Calculations on Sn_{Ga} in B1 Ga1 P2 (No. 160) (1 out of 7) with r²SCAN+D3(BJ) yield a length of lattice vector a of 3.515 Å, a length of lattice vector c of 17.78 Å, a ⟨d⟩ from the doped site to its 4 NNs of 2.416 Å and a volume change per atom of 1.518 %.
Measurements on ZrN (Fm-3m) find a = 4.619 Å (cubic) and a density of 7.3 g/cm³ (B1, X-ray). With PBE, we obtain for rock-salt ZrN a length of lattice vector a of 4.594 Å, a ρ_calc of 7.208 g cm⁻³, an average nearest-neighbour interatomic distance of 2.297 Å and an average bond length from N to its 6 closest atoms of 2.297 Å.